Computed values

interstitial H atom in the vicinity of the a-Al<sub>2</sub>O<sub>3</sub>/a-InGa<sub>3</sub>Zn<sub>2</sub>O<sub>8</sub> interface, 1.4 Å from interface 2 in a-InGa<sub>3</sub>Zn<sub>2</sub>O<sub>8</sub>, bonded to 1 O for q = +1 and to 2 Ga for q = -1 by TASK (remark: one site in one model; one charge is only metastable; the glass itself may hold the carrier; the same calculation in HSE06 missed its lab check) -> +1/-1 CTL referenced to the VBM of amorphous InGa<sub>3</sub>Zn<sub>2</sub>O<sub>8</sub> 2.80 eV